Calculations on SC16 gallium(III) arsenide (+2% uniaxial deformation along [001]) with DFT-r2SCAN yield an elastic strain energy of 3.039 meV atom⁻¹ and an axial stress under uniaxial loading (tensile positive) of 2.361 GPa.
Calculations on In6PSb5 in C222 (applied [100]–[010] shear of +6.75%) with GAM yield an elastic strain energy of 13.39 meV atom⁻¹ and a τ_shear of 1.772 GPa.
With rigid-ion Morse (force field), we obtain for BZO (BaZrO3) in I4/mcm ((001) biaxial strain, ε = -3%) (remark: doubtful) an elastic strain energy of 39.13 meV atom⁻¹ and an average in-plane stress (σ_xx + σ_yy)/2 (tensile > 0) of -14.25 GPa.
Calculations on CeFeGe3 in I4mm (-1% uniaxial deformation along [001]) with DFT-r2SCAN yield an elastic strain energy of 0.898 meV atom⁻¹ and an axial stress under uniaxial loading (tensile positive) of -1.434 GPa.
With DFT-r2SCAN, we obtain for titanite-type CaGe2O5 in C2/c (-3% uniaxial deformation along [010]) an elastic strain energy of 8.518 meV atom⁻¹ and an axial stress under uniaxial loading (tensile positive) of -7.948 GPa.
Calculations on CsRbTeF6 in P3 ((0001) biaxial strain, ε = +1%) with DFT-PBEsol yield an elastic strain energy of 0.434 meV atom⁻¹ and an average in-plane stress (σ_xx + σ_yy)/2 (tensile > 0) of 0.375 GPa.
Calculations on γ-TeO2 in P212121 (+4.5% shear strain between [010] and [001]) with DFT (LDA) (remark: doubtful: it relaxed to a cell whose proportions differ from the given one's by over 8%) yield an elastic strain energy of 5.077 meV atom⁻¹ and a τ_shear of 2.593 GPa.
Calculations on MgHgZnSe3 in P3m1 ((11-20) biaxial strain, ε = -2%) with AM05 yield an elastic strain energy of 5.484 meV atom⁻¹ and an average in-plane stress (σ_xx + σ_yy)/2 (tensile > 0) of -1.638 GPa.
With SCAN+rVV10, we obtain for magnesium metasilicate post-perovskite in Cmcm (+2% strain along [010], no Poisson relaxation) an elastic strain energy of 4.066 meV atom⁻¹ and an axial stress under uniaxial loading (tensile positive) of 8.615 GPa.
With PET-OMAD-S (machine-learned potential), we obtain for SrLaAg2Ga2 in P-3m1 (+2.4% uniaxial deformation along [11-20]) an elastic strain energy of 3.101 meV atom⁻¹ and an axial stress under uniaxial loading (tensile positive) of 1.687 GPa.
With PET-OMAD-S (machine-learned potential), we obtain for L12 Ni3Sn (+1.6% uniaxial deformation along [001]) an elastic strain energy of 1.680 meV atom⁻¹ and an axial stress under uniaxial loading (tensile positive) of 2.765 GPa.
With DFT-PBEsol, we obtain for GaAl2B2N5 in R3m (-0.75% biaxial strain in the (0001) plane) an elastic strain energy of 1.750 meV atom⁻¹ and an average in-plane stress (σ_xx + σ_yy)/2 (tensile > 0) of -4.075 GPa.
With DFT-PBEsol, we obtain for SrZnC2O6 in R-3 ((10-10) biaxial strain, ε = -0.75%) an elastic strain energy of 0.498 meV atom⁻¹ and an average in-plane stress (σ_xx + σ_yy)/2 (tensile > 0) of -0.921 GPa.
With DFT-r2SCAN, we obtain for cadmoselite (cadmium(II) selenide) (+1% uniaxial deformation along [1-100]) an elastic strain energy of 0.299 meV atom⁻¹ and an axial stress under uniaxial loading (tensile positive) of 0.429 GPa.
With rSCAN, we obtain for Ga3BP4 in P-4m2 ((001) biaxial strain, ε = +2.25%) an elastic strain energy of 10.07 meV atom⁻¹ and an average in-plane stress (σ_xx + σ_yy)/2 (tensile > 0) of 3.826 GPa.
Calculations on Ga4AlBN6 in R3 (+2% strain along [0001], no Poisson relaxation) with MACE-MPA-0 (machine-learned potential) yield an elastic strain energy of 3.946 meV atom⁻¹ and an axial stress under uniaxial loading (tensile positive) of 6.163 GPa.